Simulation summary

Q: What does HSE12s+SOC give for YbAl2Ge2 (space group P-3m1)?
A: The average DOS within approximately ±0.2 eV of the Fermi level is 0.107 states/eV per atom.

Q: What does LDA give for a (100)-oriented surface of Ba2YO3F (space group P4/nmm) (10.8 Å thick)?
A: The ionization energy is 3.8 eV.

Task: estimate the r²SCAN+SOC result for the (010) surface of IrTe5 (space group C2/m) (6.1 Å film).
Answer: vacuum work function 4.9 eV

Q: What does HSE03 give for a (10-10)-oriented surface of MgScPt (space group P-62m) (12.3 Å thick) (remark: doubtful: it includes the strain energy of another functional's geometry)?
A: The surface energy γ is 1.3 J/m².